We ran transition-state theory on r²SCAN+rVV10 on the reaction [C2H3O2]* + Ru(cymene)(chd) → [C2H3O2]Ru(cymene)* + chd (Ru(cymene)(chd) = (1,3-cyclohexadiene)(p-cymene)ruthenium) at a full inhibitor layer of acetic acid (bound by AcOH + OH* → C2H3O2* + H2O; 3.4 per nm²) on a-SiO$_{2}$ with an OH site density of 4.1 sites/nm² (in-plane cell area 1.45 nm², pressure of the gas 10 Pa) (remark: not checked against measurements; from a constrained structure, not a true saddle; one patch of a glass that a learned potential made; the products lie above the transition state; the slab has a lower form; with estimated vibrations) and found that its log10 of the net rate per site in s⁻¹, ignoring competing reactions (150 °C) is -33.5, its log10 of the net rate per site in s⁻¹, ignoring competing reactions (250 °C) is -27.1 and its log10 of the net rate per site in s⁻¹, ignoring competing reactions (350 °C) is -22.8.
We ran transition-state theory on optB88-vdW//r²SCAN+rVV10 on the reaction HfCp(NMe2)3 → Hf(C5H5)(NMe2)2* + NMe2* (HfCp(NMe2)3 = (cyclopentadienyl)tris(dimethylamido)hafnium) at a full inhibitor layer of CF3COOH (bound by CF3COOH → C2O2F3* + ½ H2; 6.3 per nm²) on clean ruthenium (0001) surface (in-plane cell area 1.57 nm², pressure of the gas 10 Pa) (remark: not checked against measurements; a surface atom is drawn up, over an unknown barrier; from a constrained structure, not a true saddle; its electronic state is in doubt; the adsorbed precursor is ionized, so this holds only at about one per cell; the final products' energy is unknown; the top may be a constrained point on the way into the layer; with estimated vibrations) and found that its log10 of the net rate per site in s⁻¹, ignoring competing reactions (150 °C) is -69.2, its log10 of the net rate per site in s⁻¹, ignoring competing reactions (250 °C) is -57.3 and its log10 of the net rate per site in s⁻¹, ignoring competing reactions (350 °C) is -49.2.
When the reaction [C5H7O2]* + Ru(C6H6)(chd) → [C5H7O2]Ru(C6H6)* + chd (Ru(C6H6)(chd) = (benzene)(1,3-cyclohexadiene)ruthenium) at a full inhibitor layer of acetylacetone (enol) (bound by Hacac + NH2* → C5H7O2* + NH3; 3.4 per nm²) on amorphous Si3N4 with 4.3 NH2 and 4.3 NH per nm² (1.16 nm² cell, gas at 10 Pa) is calculated with transition-state theory on rev-vdW-DF2//r²SCAN+rVV10 (remark: not checked against measurements; from a constrained structure, not a true saddle; its edge-sharing tetrahedra may be unusually reactive; one patch of a glass that a learned potential made; the products lie above the transition state; the slab has a lower form; with estimated vibrations), the log10 of the net rate per site in s⁻¹, ignoring competing reactions (150 °C) is -30.6, the log10 of the net rate per site in s⁻¹, ignoring competing reactions (250 °C) is -24.4 and the log10 of the net rate per site in s⁻¹, ignoring competing reactions (350 °C) is -20.2.
When the reaction SiHCl3 → SiHCl2* + Cl* on amorphous Al2O3 with 7.2 OH per nm² (1.11 nm² cell, gas at 10 Pa) is calculated with transition-state theory on HSE06-D3(BJ)//r²SCAN+rVV10 (remark: r2SCAN+rVV10 missed its lab check on sticking probabilities; a product has no bond to the surface, and might desorb; includes a surface proton's move; one patch of a glass that a learned potential made; other bonds change too; the product can fall back, so it assumes a further step that takes 1 s; the slab has a lower form; with estimated vibrations), the log10 of the net rate per site in s⁻¹, ignoring competing reactions (150 °C) is 1.1, the log10 of the net rate per site in s⁻¹, ignoring competing reactions (250 °C) is -1.7, the log10 of the net rate per site in s⁻¹, ignoring competing reactions (350 °C) is -3.6 and the log10 of the net rate per site in s⁻¹, ignoring competing reactions (450 °C) is -5.0.
When the reaction Mo(PhEt)2 → C16H19Mo* + H* (by C-H scission, on the surface's metal atoms; Mo(PhEt)2 = bis(ethylbenzene)molybdenum) at a full inhibitor layer of butanethiol (bound by BuSH → C4H9S* + ½ H2; 5.6 per nm²) on bare TiN(100) (1.78 nm² cell, gas at 10 Pa) is calculated with transition-state theory on rev-vdW-DF2//r²SCAN+rVV10 (remark: not checked against measurements; a structure isn't fully relaxed; from a constrained structure, not a true saddle; its electronic state is in doubt; the final products' energy is unknown; the inhibitors move aside, over an unknown barrier; the reference layer relaxed to a lower form; with estimated vibrations), the log10 of the net rate per site in s⁻¹, ignoring competing reactions (150 °C) is -50.3, the log10 of the net rate per site in s⁻¹, ignoring competing reactions (250 °C) is -41.0 and the log10 of the net rate per site in s⁻¹, ignoring competing reactions (350 °C) is -34.7.
We ran transition-state theory on rev-vdW-DF2//r²SCAN+rVV10 on the reaction [C2H3O2]* + MoOF4 → F* + [C2H3O2]MoOF3* at a full inhibitor layer of acetic acid (bound by AcOH → C2H3O2* + ½ H2; 7.4 per nm²) on clean tungsten (110) surface (in-plane cell area 1.48 nm², pressure of the gas 10 Pa) (remark: not checked against measurements; a higher saddle may lie on the way; each molecule is taken to wait as the bound ion; from a constrained structure, not a true saddle; the adsorbed precursor is ionized, so this holds only at about one per cell; the product can fall back, so it assumes a further step that takes 1 s; with estimated vibrations) and found that its log10 of the net rate per site in s⁻¹, ignoring competing reactions (250 °C) is -18.1, its log10 of the net rate per site in s⁻¹, ignoring competing reactions (400 °C) is -17.1 and its log10 of the net rate per site in s⁻¹, ignoring competing reactions (550 °C) is -16.5.
We ran transition-state theory on ωB97M-V//r²SCAN+rVV10 on the reaction Ge-H* + Ge2H6 → Ge-GeH3* + GeH4 on Ge(100)-(2×1), with one H on each dimer atom (1.28 nm² cell, gas at 10 Pa) (remark: r2SCAN+rVV10 missed its lab check on sticking probabilities; a lower path may exist; with estimated vibrations) and found that its log10 of the net rate per site in s⁻¹, ignoring competing reactions (150 °C) is -26.4, its log10 of the net rate per site in s⁻¹, ignoring competing reactions (250 °C) is -21.3, its log10 of the net rate per site in s⁻¹, ignoring competing reactions (350 °C) is -17.8 and its log10 of the net rate per site in s⁻¹, ignoring competing reactions (450 °C) is -15.2.
We ran transition-state theory on optB88-vdW//r²SCAN+rVV10 on the reaction MoO2Cl2 → MoOCl2* + O* at a full inhibitor layer of 1-hexyne (bound by BuCCH → C6H9* + ½ H2; 5.9 per nm²) on bare Mo(110) (1.54 nm² cell, gas at 10 Pa) (remark: not checked against measurements; from a constrained structure, not a true saddle; the inhibitors move aside, over an unknown barrier; the top may be a constrained point on the way into the layer; with estimated vibrations) and found that its log10 of the net rate per site in s⁻¹, ignoring competing reactions (250 °C) is -22.6, its log10 of the net rate per site in s⁻¹, ignoring competing reactions (400 °C) is -17.7 and its log10 of the net rate per site in s⁻¹, ignoring competing reactions (550 °C) is -14.5.
When the reaction Hf(OtBu)4 → Hf(OtBu)3* + OtBu* (Hf(OtBu)4 = tetrakis(tert-butoxo)hafnium) at a full inhibitor layer of 3-hexyne (bound by hexyne → C6H9* + ½ H2; 2.7 per nm²), less one molecule per cell, on clean copper (111) surface (in-plane cell area 1.48 nm², pressure of the gas 10 Pa) is calculated with transition-state theory on optB88-vdW//r²SCAN+rVV10 (remark: not checked against measurements; the inhibitors move aside, over an unknown barrier; with estimated vibrations), the log10 of the net rate per site in s⁻¹, ignoring competing reactions (150 °C) is -14.8, the log10 of the net rate per site in s⁻¹, ignoring competing reactions (250 °C) is -14.9 and the log10 of the net rate per site in s⁻¹, ignoring competing reactions (350 °C) is -15.0.
When the reaction Si-H* + Mo(MeCp)(CO)2(NO) → Si-Mo(CO)2(NO)* + MeCpH (Mo(MeCp)(CO)2(NO) = dicarbonyl(methylcyclopentadienyl)(nitrosyl)molybdenum) on H-passivated Si(100)-2×1 with each dimer atom bonded to one H (in-plane cell area 1.18 nm², pressure of the gas 10 Pa) is calculated with transition-state theory on HSE06-D3(BJ)//r²SCAN+rVV10 (remark: r2SCAN+rVV10 missed its lab check on sticking probabilities; with estimated vibrations), the log10 of the net rate per site in s⁻¹, ignoring competing reactions (150 °C) is -18.2, the log10 of the net rate per site in s⁻¹, ignoring competing reactions (250 °C) is -15.0, the log10 of the net rate per site in s⁻¹, ignoring competing reactions (350 °C) is -12.7 and the log10 of the net rate per site in s⁻¹, ignoring competing reactions (450 °C) is -11.1.
When the reaction O-H* + Hf(MeCp)2Me(OMe) → O-Hf(MeCp)2Me* + MeOH (Hf(MeCp)2Me(OMe) = methoxo(methyl)bis(methylcyclopentadienyl)hafnium) on amorphous HfO2 with 6.7 OH per nm² (1.19 nm² cell, gas at 10 Pa) is calculated with transition-state theory on optB88-vdW//r²SCAN+rVV10 (remark: r2SCAN+rVV10 missed its lab check on sticking probabilities; a lower path may exist; one patch of a glass that a learned potential made), the log10 of the net rate per site in s⁻¹, ignoring competing reactions (150 °C) is -1.5, the log10 of the net rate per site in s⁻¹, ignoring competing reactions (250 °C) is 1.5, the log10 of the net rate per site in s⁻¹, ignoring competing reactions (350 °C) is 1.2 and the log10 of the net rate per site in s⁻¹, ignoring competing reactions (450 °C) is 0.6.
When the reaction C3H9OSi* + H* → C3H10OSi at a full inhibitor layer of (dimethylamino)trimethylsilane (bound by SiMe3(NMe2) + H* → SiC3H9* + C2H7N; 2.8 per nm²) on Cu2O(100) with 5.6 bridging OH per nm² (a model of copper's native oxide) (1.43 nm² cell) is calculated with transition-state theory on r²SCAN+rVV10 (remark: this method missed its lab check on layers' densities and losses; a lower path may exist; an unconfirmed saddle; with estimated vibrations), the log10 of the net rate per site in s⁻¹, ignoring competing reactions (150 °C) is -16.0, the log10 of the net rate per site in s⁻¹, ignoring competing reactions (250 °C) is -9.3, the log10 of the net rate per site in s⁻¹, ignoring competing reactions (350 °C) is -4.8 and the log10 of the net rate per site in s⁻¹, ignoring competing reactions (450 °C) is -1.5.